hexagonal osmium (space group P6_3/mmc), Y_Os center by RPBE on r²SCAN geometries (remark: not checked against measurements) => Y defect formation energy (reference: elemental bulk Y) 2.07 eV
F adatom on Hf(0001) by RPBE (remark: not checked against measurements; the program warned about an electronic state; the slab's magnetism may be an artefact) => E_ad, free-atom reference (negative for exothermic adsorption) -6.091 eV
N vacancy near the interface of Al0.25Ga0.75N strained in-plane to the GaN(0001) lattice, 4.2 Å into the GaN from interface 1, the Ga face, (0001), of GaN against Al0.25Ga0.75N, total charge +2, reaction: H in the N vacancy → the vacancy + H on a nearby anion by r²SCAN + harmonic transition-state theory (remark: one path at one site in one model; only H's modes are counted; no tunnelling; not checked against measurements) => H/D KIE for the forward step at 125 °C 1.1, H/D KIE for the forward step at 400 °C 1.3
amorphous indium gallium oxide with an atomic In:Ga ratio of 1:1, O atom (neighbours In at 2.15 Å (which has 5 O), In at 2.15 Å (6 O), In at 2.15 Å (5 O)), melt-quench model no. 6, without defects by r²SCAN ΔSCF (remark: not checked against measurements; a learned potential made the glass) => O 1s chemical shift in binding energy, referenced to the average of all O sites in the defect-free film -0.35 eV
reaction Co(tmeda)Cl2* → Co(CH3N(CH3)CH2CHN(CH3)CH3)Cl2* + H* on Co/Si-terminated CoSi2(110), tmeda: tetramethylethylenediamine by optB88-vdW//rev-vdW-DF2 (remark: this method puts whole depositions too far uphill) => ΔE_rxn (species adsorbed separately) 0.12 eV
the reaction MoBr4(g) + 12 SiHCl3(g) → MoSi2(s) + 4 SiBrCl3(g) + 6 SiCl4(g) + 6 H2(g) by rev-vdW-DF2 (remark: this method missed its lab check, putting depositions too far uphill) => ΔE_rxn (electronic) -3.33 eV, Gibbs reaction energy at 200 °C, all gases at 1 bar each -4.17 eV, Gibbs reaction energy at 300 °C, all gases at 1 bar each -4.30 eV, Gibbs reaction energy at 400 °C, all gases at 1 bar each -4.44 eV
wurtzite aluminum nitride, H_i-Li_Al associate, charge -1, atom: Li with 1 H at 1.76 Å, 4 N at 1.92 to 2.36 Å and 3 Al at 2.56 to 2.57 Å, part of the defect by r²SCAN ΔSCF (remark: such values missed their lab check, which had only other elements) => Li 1s XPS chemical shift vs. Li on the Al site (q = -2) 0.92 eV, initial-state term of ΔE_B(Li 1s) (reference: Li on the Al site, defect charge -2) 1.11 eV, final-state screening term in ΔE_B(Li 1s) relative to Li_Al(q = -2) -0.19 eV
Cu monomer on a monolayer of Co strained pseudomorphically to Rh(111) by transition-state theory on RPBE with PBEsol's prefactor (remark: not checked against measurements; the added element's arrangement is assumed; only a scale, as the barrier is under 3 kT) => Γ_hop per path in the easiest direction at 25 °C 1.5e+11 s⁻¹, Γ_hop per path in the easiest direction at 100 °C 2.6e+11 s⁻¹, Γ_hop per path in the easiest direction at 250 °C 5e+11 s⁻¹, Γ_hop per path in the easiest direction at 400 °C 7.2e+11 s⁻¹
reaction Ir(MeCp)(chd)* → Ir(cyclo[C(CH2)CHCHCHCH])(chd)* + H* on Ir(111) precovered with 5.6 CO per nm², 1.61 nm² cell, chd: 1,3-cyclohexadiene by harmonic transition-state theory on RPBE//rev-vdW-DF2 (remark: includes a transfer of charge that depends on the cell, and is probably overstated; may be too fast, as any rise to the separated fragments isn't counted; the reactant is unbound in this method, so this means little) => log10(k_1/s⁻¹), forward step, T = 200 °C 1.6, log10(k_1/s⁻¹), forward step, T = 300 °C 3.4, log10(k_1/s⁻¹), forward step, T = 400 °C 4.8
diamond-cubic Ge (space group Fd-3m), S on Ge's site next to interstitial O, at the measured lattice, charge +1, spin 1/2, about C1 symmetry, nucleus: Ge with 3 Ge at 2.43 to 2.45 Å, with the most spin by PBEsol on HSE06 geometries => ∫(ρ↑ − ρ↓) dV over the atom's Voronoi cell 0.258 electrons
zinc blende Al0.75Sc0.25N with Hf on 2.08% of the cation sites and C on 2.08% of the anion sites, stress-free, one quasi-random Al35Sc12HfCN47 cell by r²SCAN+rVV10 (remark: not checked against measurements) => ΔE vs. wurtzite (B4) 106.2 meV per formula unit
(2×1) phase of H-covered Si(001), reaction SiCl4(g) + H* → SiCl3* + HCl(g) (exchange with a surface group; the two bonds swap partners) at a surface Si atom, lateral cell area of 2.36 nm² by RPBE//r²SCAN+rVV10 (remark: not checked against measurements) => ΔE_ads before reaction (negative if bound) 0.26 eV, reaction energy ΔE, separated reactants → separated products 0.82 eV, reaction energy ΔE, separated reactants → adsorbed products (before desorption) 0.85 eV, product desorption energy -0.04 eV